α-cristobalite SiO2(101) surface with 4.9 single silanol groups per nm², band of the symmetric Ga-C stretch of CH3 bonded to Ga (mixed with the Ga-O stretch of O bonded to Ga and Si; motion of the slab's own bonds; 2 modes per cell) at the reacting site after the step O-H* + GaMe3 → O-GaMe2* + CH4, cell area 1.6 nm² by rev-vdW-DF2 (remark: the product may have lower forms) → mean internuclear distance r of the bonds taking part in the stretch 1.956 Å
amorphous Ga2O3, O atom (bonded to 3 Ga; 2.59 Å from the defect) (the lower in coupling of 2 such) at an O vacancy holding one H (charge -1; as H on metal; the missing O was bonded to 3 Ga; nearest metals Ga at 1.9 Å, Ga at 2.0 Å, Ga at 2.2 Å, Ga at 3.0 Å and Ga at 3.2 Å) by HSE06 on r2SCAN geometries (remark: such values missed their lab check; a learned potential made the glass; metals trap two of the electrons) → ¹⁷O NMR quadrupolar coupling parameter C_Q 5.13 MHz
AlN, Vac_Al–C_N pair, μ_tot(q = -1) = 1 μB, μ_tot(q = -2) = 0 μB by HISS (remark: one charge is never the lowest (negative U); from an extrapolated curve; such barriers missed their lab check, and real ones can be far lower) → classical hole-capture energy barrier from the crossing of the configuration-coordinate curves, initial charge -2 1.55 eV
gas-phase reaction HfH2F2 + H2 → HfH3F + HF by PBE0-D3(BJ)//ωB97X-D3(BJ) (remark: the same calculation in ωB97M-V missed its lab check on transition metals' reaction enthalpies) → ΔHr(T = 298 K) 226.2 kJ mol⁻¹
amorphous In-Ga-Zn oxide (In:Ga:Zn = 3:2:1), O atom (bonded to 4 In; 3.08 Å from the defect) at an O vacancy holding one H (charge -1; as H on metal; the missing O was bonded to 2 In and 1 Ga; nearest metals In at 1.9 Å, In at 2.1 Å, Ga at 2.4 Å, Ga at 3.3 Å and Ga at 3.4 Å) by r2SCAN (remark: not checked against measurements; a learned potential made the glass; it may ionize in a larger cell; metals trap two of the electrons, and in HSE06 such forms are almost never as stable as charge +1; without the cell's charged background, about 0.2 eV higher per unit of positive charge; with the core hole its sign may differ) → initial-state O 1s binding energy relative to the average for oxygen in the defect-free film 0.06 eV, O 1s BE shift (initial state only, same atom, defective minus pristine) 0.08 eV
amorphous oxide of In and Ga in the atomic ratio 1:5, Ga atom (with a share of the trapped electrons; neighbours O at 1.96, 1.97, 2.00 and 2.05 Å; nearest metal Ga at 2.50 Å; 1.79 Å from the defect) at an O vacancy (charge 0; the missing O was bonded to 3 Ga; nearest metals Ga at 1.4 Å, Ga at 1.8 Å, Ga at 2.2 Å, Ga at 3.4 Å and Ga at 3.4 Å) by LAK on r2SCAN geometries (remark: such values missed their lab check; a learned potential made the glass; the sign means little, as η is near 1) → gallium-71 quadrupolar coupling C_Q 12.0 MHz, electric field gradient asymmetry parameter 0.90
clean m-HfO2(-111), surface Hf atom (bonded to 6 O, and to Si of the adsorbate; 1.1 Å below the adsorbate-free surface's top heavy atom) beside the adsorbed product of the step SiCl3* → SiCl2* + Cl* (earlier: Si2Cl6 dissociates at its bond to SiCl3; SiCl3 = trichlorosilyl), coverage 0.76 × 10¹⁴ cm⁻² by PBEsol ΔSCF on r2SCAN+rVV10 geometries (remark: its lab check passed, but had no case like this; its calibration, in a metal, may not carry over; the product may have lower forms; less sure for a transition metal in a compound) → Hf 4f7/2 binding energy (referenced to the vacuum level of the adsorbate-free surface, calibrated to one measured line) 21.24 eV
a-CaMgSi2O6, reaction Ca-O + NH3 → Ca-NH2 + H-O of one molecule with one Ca-O bond, at one 2.44 Å bond picked as typical, with the attacked Ca bonded to 5 O, and the leaving O to 1 Si, 1 Mg and 2 Ca at angles of 90°, 95° and 123° to the bond, before the molecule comes by r2SCAN+rVV10 (remark: a learned potential made the glass) → atoms-in-molecules (AIM) charge on the Ca undergoing attack 1.65 e, atoms-in-molecules (AIM) net charge of the leaving oxygen -1.62 e
bixbyite In2O3 (space group Ia-3), N on O's site next to Zn on In's site, charge +4, C1 symmetry, further mode above the host's phonon bands: the highest of 3 calculated, largest on an O with 4 In as neighbours by r2SCAN (remark: the defect has a further local mode, which wasn't calculated) → wave number within the harmonic approximation 665 cm-1
Si(100)-(2×1), with one F on each dimer atom, etch step (*O)(*Si)(*SiF)SiF + F2(g) → (*O)(*SiF)SiF2 + *SiF (F2 breaking the Si-Si back bond; O inserted in one of its back bonds), 1.18 nm² cell by r2SCAN+rVV10 → zero-point vibrational energy (ZPVE) contribution to the reaction energy from isolated reactants to product 0.08 eV
Sn-O scission by HBr(aq) in Sn(CH3)(OH)2-OSn(OH)2CH3 (Sn-oxo resist cluster model), extra explicit H2O: 3, etchant: 1 mol/L, preassociated, pathway: metal binds incoming ligand first by ωB97M-V/C-PCM//B3LYP-D4 (remark: this method missed its lab check; the metal has fewer neighbors than in many solids, so may react far more easily than its film; the metal may hold too few waters; ωB97M-V's barriers on metals are below measured ones; forms with a further bridge, which can be much lower, were left out) → largest free energy barrier at 25 °C measured from the reactants or any preceding minimum 28.1 kJ mol⁻¹, log10 of the Eyring rate constant per bond (s⁻¹) at 25 °C and 1 M preassociated etchant 7.9
reaction Al(C2H5)* + H* → Al* + C2H6* on Al/Cu-terminated θ-CuAl2(101) by r2SCAN+rVV10//rev-vdW-DF2 (remark: the same calculation in rev-vdW-DF2 missed its lab check) → Ea relative to separately adsorbed reactants 1.61 eV
aqueous-phase hydrolysis of the Mo-O linkage by H3O⁺ in the MoO2(OH)-OMoO2OH cluster representing MoO3, without additional explicit water molecules, etchant 1 mol L⁻¹, hydrolysis route by LC-ωPBE-D3(BJ)/SMD//B3LYP-D4 (remark: this method missed its lab check; includes the metal's uptake of water; the metal may hold too few waters; with so few waters the separated reactants lie too high, so the etchant seems too reactive; forms with a further bridge, which can be much lower, were left out) → G(reactant complex) − G(separated reactants) at 25 °C -2.7 kJ mol⁻¹, ΔG of the product complex vs. separated reactants (25 °C) 40.3 kJ mol⁻¹
clean RuO2(110), reaction H2S → SH* + H* (dissociative adsorption), 1.18 nm² surface cell by r2SCAN+rVV10 (remark: not checked against measurements; r2SCAN+rVV10's magnetism here may be an artefact) → energy of adsorption before reaction, with negative values for bound states -1.39 eV, reaction energy from separated reactants to product -2.00 eV
reaction Ru(chd)(CO)3* → Ru(chd)(CO)2* + CO* on Ru(10-15) precovered with 1.2 chd per nm², 1.69 nm² cell, chd: 1,3-cyclohexadiene by harmonic transition-state theory on r2SCAN+rVV10//rev-vdW-DF2 (remark: the same calculation in rev-vdW-DF2 missed its lab check on clean surfaces' barriers; an adsorbed state may be short-lived; may be too fast, as any rise to the separated fragments isn't counted) → log10 of the rate constant of the forward reaction in s⁻¹ at 200 °C 11.2, log10 of the rate constant of the forward reaction in s⁻¹ at 300 °C 11.2, log10 of the rate constant of the forward reaction in s⁻¹ at 400 °C 11.3
SiH4* → SiH3* + H* on acac-precovered Mo(321) (1.8 acac/nm²), 1.67 nm² cell, acac: acetylacetonate by harmonic transition-state theory on rev-vdW-DF2 (remark: this method missed its lab check on clean surfaces' barriers; the layer has a lower arrangement that the search missed) → log10 of the reverse rate coefficient in s⁻¹ per surface site at 300 °C, for unit coverages of the reacting species -3.9, log10 of the probability of reaction per impinging gas molecule at 300 °C, provided the layer does not block it 0.0